According to r2SCAN+rVV10 with HSE06 band edges, Fm-3m Ag(110) on P-4m2 AlInP2(100) [zincblende (110)] (remark: this method failed a lab check: a barrier's change between two metals on one substrate) has an E_c − E_F at the interface of 1.26 eV and an E_F − E_v at the interface of 0.93 eV. According to r2SCAN with HSE06 band edges, Ag in contact with H-terminated diamond (100) (remark: this method failed its lab check) has an E_c − E_F at the interface of 4.78 eV and an E_F − E_v at the interface of 0.52 eV. According to r2SCAN+rVV10 with dielectric-dependent hybrid r2SCAN band edges, the cubic ZnS (110)/cubic CuCl (110) interface (remark: not checked against measurements) has a valence band lineup (film measured from the substrate) of -0.81 eV and a conduction band lineup (film measured from the substrate) of 0.10 eV. At the a dielectric-dependent hybrid with spin–orbit coupling level, the junction between β-Al0.5Ga1.5O3 and β-Al1.25In0.5Ga0.25O3, pseudomorphic on β-Al0.25Ga1.75O3(001) (remark: this method failed a lab check: barrier for holes) shows a valence band lineup (first layer measured from the second layer) of 0.057 eV. At the r2SCAN+rVV10 level, CuZn (110) in contact with TaC (001) (rock salt structure) shows an interfacial work of separation of 1.94 J/m2, a work of adhesion (capped at twice the metal surface energy) of 1.94 J/m2, a contact angle (CA) of 78 degrees and an equilibrium interfacial distance d_0 of 2.30 Å. According to r2SCAN+rVV10 with HSE06 band edges, cubic ZrN (100)/hexagonal Na3Sb (0001) (remark: this method failed a lab check: a barrier's change between two metals on one substrate) has an E_c − E_F at the interface of -0.46 eV and an E_F − E_v at the interface of 1.35 eV. According to r2SCAN+rVV10 with HSE06 band edges, Pbca HfO2(010) on P-3m1 La2O3(01-11) has a valence band lineup (film measured from the substrate) of -0.89 eV and a conduction band lineup (film measured from the substrate) of -0.16 eV. At the r²SCAN level, Nb3Sn in contact with InP (110) shows an areal energy density of the interface of 0.09 J/m2. According to r²SCAN, Hf3Si2 in contact with c-BN (110) has an areal energy density of the interface of 3.66 J/m2. At the dielectric-dependent PBE0 level, an amorphous Al0.7Nd0.3O1.5/1L WS2 gate stack (remark: a learned potential made the glass; this method failed its lab check; 4f levels left out) shows a calculated insulator bandgap E_g of 6.333 eV. According to dielectric-dependent PBE0, an amorphous Al0.6Ta0.4O1.9/Ge gate stack (remark: a learned potential made the glass; this method failed its lab check) has a calculated insulator bandgap E_g of 6.488 eV. At the r2SCAN+rVV10 level, the PtTeS/WSi2N4 vdW heterojunction (remark: unreliable, as it has next to no gap) shows an interface binding energy of 17.70 meV/Å^2, an interlayer distance d of 3.278 Å and an interface dipole of 0.30 eV. According to r²SCAN, Ru3Ta on amorphous ZrO2 (remark: a learned potential made the glass) has a work function of the separated electrode of 4.310 eV and a work of separation W_sep without relaxation of 2.646 J/m2. At the r2SCAN+rVV10 level, the tetragonal InGaAs2 (100) [zincblende (110)]/tetragonal AlInAs2 (112) [zincblende (110)] interface, coincidence cell 4 shows an interfacial work of separation of 1.60 J/m2, a d_min across the interface of 2.46 Å and an interface dipole of 0.13 eV. At the r2SCAN+rVV10 level, the orthorhombic PtGe2 (010)/cubic Cu3NbSe4 (100) interface shows a minimum atom–atom distance between film and substrate of 2.51 Å. At the r2SCAN+rVV10 with HSE06 band edges level, the MoSeS/ZrSe2 vdW heterojunction (remark: this method failed a lab check: barrier for holes) shows a valence band lineup (bottom layer measured from the top layer) of 0.319 eV. At the r2SCAN+rVV10 with HSE06 band edges level, the triclinic HfZrO4 (001) [baddeleyite (001)]/cubic ZnS (100) interface shows a valence band lineup (film measured from the substrate) of -2.21 eV and a conduction band lineup (film measured from the substrate) of -0.25 eV. At the r2SCAN+rVV10 level, the bcc Cr (100)/cubic ZnGa2O4 (100) interface shows a minimum atom–atom distance between film and substrate of 1.94 Å and an interface dipole of -1.53 eV. At the r²SCAN level, an amorphous Ga0.6Nb0.4O1.9/GaN gate stack (remark: a learned potential made the glass) shows a gate dielectric density of 4.252 g/cm³ and an insulator's high-frequency relative permittivity ε_∞ of 3.508. According to r2SCAN+rVV10, the HfO2 (011) [Pbca]/fcc Al (111) interface (remark: an idealized interface; this method failed its lab check) has an inverse interface capacitance (electronic response only) of 0.6 m²/F and a ΔEOT (frozen ions) of 0.2 Å. At the r2SCAN+rVV10 level, the cubic TaN (100)/stannite Cu2CdGeTe4 (001) interface shows a minimum atom–atom distance between film and substrate of 2.02 Å and an interface dipole of -1.39 eV. According to r2SCAN+rVV10, the hexagonal Ta4AlC3 (0001)/rhombohedral FeBO3 (0001) interface has a minimum atom–atom distance between film and substrate of 1.74 Å and an interface dipole of -1.86 eV. At the r²SCAN level, the crystalline TiAlN2/amorphous Al2O3 interface, with 2 O/nm² at the interface (remark: a learned potential made the glass; this method failed its lab check) shows an effective metal work function of 4.022 eV. According to r²SCAN, Er3Si5 in contact with O-terminated diamond (111) has an areal energy density of the interface of -5.78 J/m2. At the r2SCAN+rVV10 with HSE06 band edges level, the rhombohedral CaCN2 (11-20)/monoclinic Ba2Bi2O5 (100) interface shows a valence band lineup (film measured from the substrate) of 0.17 eV and a conduction band lineup (film measured from the substrate) of 2.29 eV. According to r2SCAN+rVV10, the cubic BaZrO3 (110)/fcc Cu (110) interface (remark: it rests on a soft mode; this method missed its lab check) has a zero-frequency relative permittivity of the film in the normal direction of 48.8. At the r²SCAN level, AuIn2 in contact with ZnO (0001) shows an areal energy density of the interface of 1.29 J/m2. At the r2SCAN+rVV10 level, I4/mcm TiSb2(101) on Fd-3m LuIr2(110) shows an interfacial work of separation of 3.24 J/m2, a minimum atom–atom distance between film and substrate of 2.40 Å and a contact potential across the interface of -0.32 eV. At the dielectric-dependent PBE0 level, an amorphous Mg0.9Sr0.1O0.73N0.18/GaN gate stack (remark: a learned potential made the glass) shows a calculated insulator bandgap E_g of 3.632 eV. At the r2SCAN+rVV10 with HSE06 band edges level, the cubic Rb2Te (110)/orthorhombic AgCuS (010) interface shows a valence band lineup (film measured from the substrate) of -0.60 eV and a conduction band lineup (film measured from the substrate) of 0.79 eV. At the r²SCAN level, Ni3Sn4 on InP(001) shows an areal energy density of the interface of 0.90 J/m2. At the r2SCAN+rVV10 level, the hexagonal Zr (0001)/perovskite YScO3 (110) interface shows a minimum atom–atom distance between film and substrate of 2.07 Å and an interface dipole of 1.24 eV.